r2SCAN meta-GGA gives Au2InSn7 (P1, no. 1) a mean density of states in a window of roughly ±0.4 eV centred on EF of 0.388 states/eV per atom and a maximum zone-centre vibrational frequency of the computational cell of 135.2 cm^-1.
SevenNet-l3i5 (machine-learned potential) predicts that GeSe2 (I4/mcm, no. 140) has a cell volume per atom of 23.5 Å³ per atom.
TM gives ordered Zr0.25Ti0.75Zn (P4mm, no. 99) (remark: doubtful: it includes the strain energy of another functional's geometry) a heat of formation of -0.16 eV per atom.
SevenNet-0 (machine-learned potential) predicts that AlHfNbO6 (P-31c, no. 163) has a cell volume per atom of 11.1 Å³ per atom.
MN15-L gives α-O (at 3 GPa) a magnetic moment of 1.00 μB/atom.
MACE-MPA-0 (machine-learned potential) gives LaAlTa2O8 (Imm2, no. 44) a compression modulus of 146 GPa.
mBJ gives Ba2Lu2O5 (P4/mmm) an electron effective mass of 0.79 m0.
PET-MAD-S 1.6 (machine-learned potential) predicts that MgScAu2 (P4/mmm) has a heat of formation of -0.74 eV per atom.